Simulation summary

melt-quenched amorphous InGaZnO₄ (quench rate 3 K/ps), O atom (bonded to 3 Ga; 2.98 Å from the defect) at an O vacancy (charge 0; the missing O was bonded to 1 In and 2 Ga; nearest metals Ga at 1.5 Å, Ga at 1.7 Å, In at 2.4 Å, In at 3.2 Å and Ga at 3.6 Å) / HSE06 on r²SCAN geometries (remark: such values missed their lab check; a learned potential made the glass) / C_Q (e²qQ/h) of ¹⁷O: 6.38 MHz
wurtzite gallium(III) nitride (space group #186), Sb_{Ga}, net spin 1 μB at charge +1 and 0 μB at charge 0 / r2SCAN (remark: this method missed its lab check) / (0/+1) charge transition level above the VBM: 2.22 eV / (0/+1) charge transition level below the CBM: 0.14 eV
diamond cubic Si (space group Fd-3m), Au on Si's site next to interstitial O, charge -1, Cs symmetry, local vibrational mode: the highest of 2, an asymmetric Si-O-Si stretch / PBEsol at r²SCAN's lattice / vibrational wavenumber in the harmonic approximation using a cell with 64 sites and a single k point: 1062 cm-1
In-Ga-O in the amorphous phase (In:Ga at. ratio 1:2), O atom (bonded to 2 In and 2 Ga; 2.89 Å from the defect) at an O vacancy (charge 0; the missing O was bonded to 2 In and 2 Ga; nearest metals Ga at 1.5 Å, In at 1.9 Å, In at 2.3 Å, Ga at 2.5 Å and Ga at 3.4 Å) / HSE06 on r²SCAN geometries (remark: such values missed their lab check; a learned potential made the glass) / C_Q (e²qQ/h) of ¹⁷O: 3.07 MHz
MoO₂Br₂(a) → MoO₂Br(a) + Br(a) on the Mo(110) surface with a preadsorbed boron density of 23.2 atoms/nm², 1.12 nm² cell / rev-vdW-DF2 (remark: this method missed its lab check on clean surfaces' barriers; it binds differently on the clean surface) / ΔE_TS relative to the clean surface (gas-phase reference for both): 4.88 eV
orthorhombic hafnium dioxide (space group #29), v_{O}, charge -1, spin 1/2, on the O site with 4 Hf at a mean 2.18 Å, about C1 symmetry, nucleus: Hf with 7 O at 2.03 to 2.26 Å, 5.86 Å from the atom with the most spin / r²SCAN on HSE06 geometries (remark: hardly checked against measurements for such a metal; the electron may be partly the host's own; the orbital term is left out, and may be large; the isotropic part lacks core polarization) / isotropic hyperfine coupling constant of ¹⁷⁷Hf: 10.6 MHz / b(¹⁷⁷Hf) in A∥ = a + 2b: 0.37 MHz
boron-doped phosphorene, boron on the phosphorus site, free-standing monolayer / r²SCAN+rVV10+SOC (remark: such values missed their lab check) / (-1/0) charge transition level above the VBM: 1.16 eV / (-1/0) charge transition level below the CBM: -0.12 eV / (0/-1) transition level referenced to vacuum: -4.04 eV
orthorhombic Al₆Re (space group #63), Reᵢ, Re-Al dumbbell on Al's site, oriented about ⟨-112⟩ / r²SCAN + dilute-defect thermodynamics with r²SCAN vibrations (remark: not checked against measurements) / log10 c_eq (per lattice site) at 400 °C, stoichiometric composition: -17.8 / lg c_d at thermal equilibrium, 400 °C, +0.2 at.% Al off stoichiometry, c_d per lattice site: -24.8 / lg c_d at thermal equilibrium, 400 °C, +0.2 at.% Re off stoichiometry, c_d per lattice site: -9.5